{"compound": "NaCl-type BaPo", "method": "strained cells' stresses (r2SCAN)", "longitudinal elastic constant supplied to AMSET [GPa]": 49}
{"compound": "Mg2Ge2As3P", "space_group": "C2", "system": "temperature: 600, bands: hse06, carriers: holes, doping: 19", "method": "strained cells' stresses (r2SCAN)", "longitudinal elastic constant supplied to AMSET [GPa]": 104}
{"compound": "Mg₂ZnAs₂", "space_group": "No. 156", "system": "temperature: 900, carriers: electrons, doping: 19", "method": "strained cells' stresses (r2SCAN+rVV10)", "longitudinal elastic constant supplied to AMSET [GPa]": 108}
{"compound": "CuVO₄", "space_group": "No. 74", "method": "strained cells' stresses (r2SCAN+U+rVV10)", "longitudinal elastic constant supplied to AMSET [GPa]": 171}
{"compound": "Tl₂Cu₂SnTe₄", "space_group": "No. 42", "method": "strained cells' stresses (r2SCAN)", "longitudinal elastic constant supplied to AMSET [GPa]": 50}
{"compound": "MoTeSe", "space_group": "P-3m1", "method": "strained cells' stresses (r2SCAN+rVV10)", "longitudinal elastic constant supplied to AMSET [GPa]": 87}
{"compound": "ordered PbSe₀.₅S₀.₅", "space_group": "No. 166", "method": "strained cells' stresses (r2SCAN+rVV10)", "longitudinal elastic constant supplied to AMSET [GPa]": 99}
{"compound": "Mg₂CdO₃", "space_group": "No. 164", "method": "strained cells' stresses (r2SCAN)", "longitudinal elastic constant supplied to AMSET [GPa]": 278}
{"compound": "Rb2Sn2O3", "space_group": "I213", "method": "strained cells' stresses (r2SCAN+rVV10)", "longitudinal elastic constant supplied to AMSET [GPa]": 51}
{"compound": "BaIn4Se7", "space_group": "Pmn21", "method": "strained cells' stresses (r2SCAN+rVV10)", "longitudinal elastic constant supplied to AMSET [GPa]": 36}
{"compound": "Tl₂CdSnTe₄", "space_group": "No. 121", "method": "strained cells' stresses (r2SCAN+rVV10)", "longitudinal elastic constant supplied to AMSET [GPa]": 46}
{"compound": "Ag₂Ga₂Se₃S", "space_group": "No. 5", "method": "strained cells' stresses (r2SCAN)", "longitudinal elastic constant supplied to AMSET [GPa]": 76}
{"compound": "ScAlO₃", "space_group": "No. 185", "system": "temperature: 900, carriers: electrons, doping: 19", "method": "DFT-r2SCAN", "longitudinal elastic constant supplied to AMSET [GPa]": 353}
{"compound": "Ag₂CdSiTe₄", "space_group": "No. 121", "system": "temperature: 900, bands: hse06, carriers: holes, doping: 19", "method": "strained cells' stresses (r2SCAN)", "longitudinal elastic constant supplied to AMSET [GPa]": 64}
{"compound": "Ca₂Ni₃O₈", "space_group": "No. 12", "method": "strained cells' stresses (r2SCAN+U)", "longitudinal elastic constant supplied to AMSET [GPa]": 228}
{"compound": "Ag₂MgSnSe₄", "space_group": "No. 111", "method": "strained cells' stresses (r2SCAN)", "longitudinal elastic constant supplied to AMSET [GPa]": 67}
{"compound": "SrCu2O2", "space_group": "I41/amd", "method": "strained cells' stresses (r2SCAN+U)", "longitudinal elastic constant supplied to AMSET [GPa]": 124}
{"compound": "Na₂ZnO₂", "space_group": "No. 14", "method": "strained cells' stresses (r2SCAN)", "longitudinal elastic constant supplied to AMSET [GPa]": 111}
{"compound": "Mg₈ZnN₆", "space_group": "No. 193", "method": "strained cells' stresses (r2SCAN)", "longitudinal elastic constant supplied to AMSET [GPa]": 226}
{"compound": "chalcopyrite CuGaSe₂", "method": "strained cells' stresses (r2SCAN)", "longitudinal elastic constant supplied to AMSET [GPa]": 113}
{"compound": "ScInS₃", "space_group": "No. 36", "method": "strained cells' stresses (r2SCAN)", "longitudinal elastic constant supplied to AMSET [GPa]": 50}
{"compound": "BeSiAsP", "space_group": "Cc", "method": "strained cells' stresses (r2SCAN)", "longitudinal elastic constant supplied to AMSET [GPa]": 185}
{"compound": "Cu₂MgIn₂S₅", "space_group": "No. 8", "method": "strained cells' stresses (r2SCAN)", "longitudinal elastic constant supplied to AMSET [GPa]": 103}
{"compound": "Ba₂SbBr", "space_group": "No. 166", "method": "strained cells' stresses (r2SCAN+rVV10)", "longitudinal elastic constant supplied to AMSET [GPa]": 43}
{"compound": "PbBi₂Se₄", "space_group": "No. 166", "method": "strained cells' stresses (r2SCAN+rVV10)", "longitudinal elastic constant supplied to AMSET [GPa]": 67}
{"compound": "β-LiGaO₂", "method": "strained cells' stresses (r2SCAN+rVV10)", "longitudinal elastic constant supplied to AMSET [GPa]": 165}
{"compound": "defect chalcopyrite CdIn₂Se₄", "space_group": "No. 82", "method": "strained cells' stresses (r2SCAN+rVV10)", "longitudinal elastic constant supplied to AMSET [GPa]": 55}
{"compound": "BiIn3S6", "space_group": "P21/m", "method": "strained cells' stresses (r2SCAN+rVV10)", "longitudinal elastic constant supplied to AMSET [GPa]": 68}
{"compound": "CsZnAuSe₂", "space_group": "No. 67", "method": "strained cells' stresses (r2SCAN)", "longitudinal elastic constant supplied to AMSET [GPa]": 37}
{"compound": "cubic Sr2Si", "space_group": "Fm-3m", "system": "temperature: 900, bands: hse06, carriers: electrons, doping: 19", "method": "strained cells' stresses (r2SCAN)", "longitudinal elastic constant supplied to AMSET [GPa]": 57}
{"compound": "Ga₂SbSe₄", "space_group": "No. 126", "method": "strained cells' stresses (r2SCAN+rVV10)", "longitudinal elastic constant supplied to AMSET [GPa]": 56}
{"compound": "Ba4TiO6", "space_group": "R-3c", "method": "strained cells' stresses (r2SCAN)", "longitudinal elastic constant supplied to AMSET [GPa]": 140}